Simulation summary

Task: estimate the r2SCAN result for an arsenic substitutional on gallium in Cr$_2$GaC MAX phase (space group P6$_3$/mmc, hexagonal) (1-in-8 replacement) (remark: doubtful).
Answer: substitutional energy -1.08 eV

Task: estimate the r²SCAN+D3(BJ) result for an antimony substitutional on selenium (3-fold site) in As$_2$SSe$_2$ (space group C2/m, monoclinic) (1-in-12 replacement).
Answer: substitutional energy 1.07 eV

Q: What does HSE06 give for a rhodium substitutional on lutetium in beta-Lu$_2$Si$_2$O$_7$ (1-in-6 replacement)?
A: The substitutional energy is 8.40 eV.

Q: What does r2SCAN give for a chlorine substitutional on oxygen (site 1 of 2) in Na$_3$Ca$_2$TaO$_6$ (sodium calcium tantalum oxide) (space group Fddd, orthorhombic) (1-in-12 replacement)?
A: The substitutional energy is 4.10 eV.